r²SCAN run on SrAg4Zn2 in I4/mmm, No. 139 finished: unscreened free-electron (Drude) plasma energy = 5.57 eV, minimum unscreened plasma energy over polarizations = 5.45 eV, lowest bulk plasmon energy = 7.22 eV, plasmonic quality factor −ε1/ε2 at 633 nm = 1.2, fraction of incident sunlight absorbed by an opaque specimen = 25 %, daylight transmittance of a 10 nm film = 30 %
r²SCAN+rVV10 run on C12H18Cl4N2OZn in P-1, No. 2 finished: formation energy per atom = -0.37 eV per atom
r²SCAN+rVV10 run on La5Bi3Br in P63/mcm, No. 193 finished: C11 = 114 GPa, C12 = 42.9 GPa, C13 = 29.4 GPa, C33 = 96.6 GPa, C44 = 31.8 GPa
r²SCAN run on Eu2YbCoC4 in C2/m, No. 12 finished: n(Yb 4f) per atom summed over filled states = 13.6, occupied Yb 4f band centre relative to EF = -0.62 eV, n(Co 3d) per atom summed over filled states = 7.8, occupied Co 3d band centre relative to EF = -1.98 eV, n(C 2p) per atom summed over filled states = 3.1, occupied C 2p band centre relative to EF = -4.78 eV
HSE06 run on In2SeS2 in P-3m1, No. 164 finished: computed lowest direct bandgap = 1.48 eV, computed band gap including spin-orbit coupling = 1.04 eV
r²SCAN+U run on RbCrMo2O8 in P-3m1, No. 164 finished: electron density-of-states effective mass = 3.3 m_0, conduction-band effective DOS at 300 K = 1.5e+20 per cm³, energy separation to the next conduction band of the same spin = 0.01 eV, valence-band hole effective mass = 4.9 m_0, valence-band density-of-states effective mass = 10 m_0, effective valence band density of states (300 K) = 8e+20 per cm³
r²SCAN+rVV10 run on In3ZrCl7 in Cm, No. 8 finished: EFG Vzz (Zr) = -1.35 ×10²¹ V/m², electric field gradient asymmetry η at the zirconium nucleus = 0.82, magnitude of the Zr quadrupole coupling constant = 5.76 MHz, highest Zr NQR frequency = 1.57 MHz
r²SCAN run on Pd5ZnSb in P4/mmm, No. 123 finished: n(Pd 4d) per atom summed over filled states = 9.4, occupied Pd 4d band centre relative to EF = -2.60 eV, n(Zn 3d) per atom summed over filled states = 10, occupied Zn 3d band centre relative to EF = -6.75 eV, n(Sb 5s) per atom summed over filled states = 1.5, occupied Sb 5s band centre relative to EF = -10.10 eV
r²SCAN run on Ru3Rh5 in Pmm2, No. 25 finished: bulk elastic modulus = 302 GPa
r²SCAN run on La2ZrAu3Al4 in P-4m2, No. 115 finished: imaginary part of the interband dielectric function at 0.5 eV = 44, imaginary part of the interband dielectric function at 0.75 eV = 35, imaginary part of the interband dielectric function at 1 eV = 43, imaginary part of the interband dielectric function at 1.25 eV = 36, imaginary part of the interband dielectric function at 1.5 eV = 28, imaginary part of the interband dielectric function at 2 eV = 16
r²SCAN run on Ag2Sc2SnS6 in C2/m finished: effective mass of electrons along the crystallographic a axis = 0.56 m_0, electron effective mass me* along the b direction = 0.59 m_0, electron effective mass perpendicular to the ab plane = 4.2 m_0
r²SCAN run on La3Cu4Ga4 in Immm, No. 71 finished: imaginary part of the interband dielectric function at 3 eV = 8.7, imaginary part of the interband dielectric function at 5 eV = 7.8